Simulation summary

Q: What does r²SCAN+rVV10 give for amorphous indium tungsten germanium silicon oxide (W/(In+W+Ge+Si) = 0.18, Ge/(In+W+Ge+Si) = 0.11, Si/(In+W+Ge+Si) = 0.06) (remark: a learned potential made the glass)?
A: The density is 6.300 g/cm³, the Young's modulus is 76.1 GPa, the mean coordination of the cations is 5.28, the mean bond length is 2.035 Å and the formation energy is -1.97 eV/atom.

Q: What does r²SCAN with HSE06's shift give for amorphous hafnium aluminum zirconium lanthanum oxide (Al/(Hf+Al+Zr+La) = 0.26, Zr/(Hf+Al+Zr+La) = 0.21, La/(Hf+Al+Zr+La) = 0.08) (remark: a learned potential made the glass)?
A: The computed Tauc gap is 5.37 eV and the refractive index at 633 nm is 2.031.

Task: estimate the r²SCAN+rVV10 result for a-C:H (35 at.% H, 1.646 g/cm3) (remark: a learned potential made the glass).
Answer: Young's modulus 83.4 GPa, mean coordination 3.20, mean bond length 1.435 Å, formation energy 0.170 eV/atom and pressure 1.5 GPa

Task: estimate the r²SCAN+rVV10 result for a-Sb-Te-As-Se (26 at.% Te, 21 at.% As and 8 at.% Se, balance Sb) (remark: a learned potential made the glass).
Answer: density 5.785 g/cm³, Young's modulus 24.6 GPa, mean coordination 2.87, mean bond length 2.790 Å and formation energy 0.0442 eV/atom

Q: What does r²SCAN with HSE06's shift give for a-AlLaON (43.2 at.% Al, 2.3 at.% La, 27.3 at.% O and 27.3 at.% N) (remark: a learned potential made the glass)?
A: The refractive index at 633 nm is 1.934.

Q: What does r²SCAN+rVV10 give for a-S-Te-Ge-As (23 at.% Te, 14 at.% Ge and 7 at.% As, balance S) (remark: a learned potential made the glass)?
A: The density is 3.534 g/cm³, the Young's modulus is 15.6 GPa, the mean coordination is 2.40, the mean bond length is 2.344 Å and the formation energy is -0.0806 eV/atom.

Q: What does r²SCAN+rVV10 give for amorphous Hf77Al18Si5 oxide (remark: a learned potential made the glass)?
A: The density is 8.143 g/cm³, the Young's modulus is 150 GPa, the mean coordination of the cations is 5.96, the mean bond length is 2.047 Å and the formation energy is -3.59 eV/atom.

Q: What does r²SCAN+rVV10 give for a-Si-C-H-O (25 at.% C, 9 at.% H and 9 at.% O, balance Si, 2.242 g/cm3) (remark: a learned potential made the glass)?
A: The Young's modulus is 120 GPa, the mean bond length is 2.034 Å, the formation energy is -0.162 eV/atom and the pressure is -4.8 GPa.

Task: estimate the r²SCAN+rVV10 result for amorphous hafnium silicon tantalum oxide (Si/(Hf+Si+Ta) = 0.29, Ta/(Hf+Si+Ta) = 0.2) (remark: a learned potential made the glass).
Answer: density 6.869 g/cm³, Young's modulus 105 GPa, mean coordination of the cations 5.44, mean bond length 1.970 Å and formation energy -3.32 eV/atom

Task: estimate the r²SCAN+rVV10 result for a-YSiAlON (21.1 at.% Y, 14.6 at.% Si, 2.7 at.% Al, 54.8 at.% O and 6.8 at.% N) (remark: a learned potential made the glass).
Answer: density 4.130 g/cm³, Young's modulus 100 GPa, mean coordination of the cations 5.35, mean bond length 2.102 Å and formation energy -3.27 eV/atom

Task: estimate the r²SCAN with HSE06's shift result for amorphous Zr29Bi21Pb19Te31 oxide (remark: a learned potential made the glass).
Answer: computed Tauc gap 3.61 eV and refractive index at 633 nm 2.224

Q: What does r²SCAN+rVV10 give for amorphous Si78Ti22 oxide (remark: a learned potential made the glass)?
A: The density is 2.462 g/cm³, the Young's modulus is 60.7 GPa, the mean coordination of the cations is 4.12, the mean bond length is 1.670 Å and the formation energy is -3.02 eV/atom.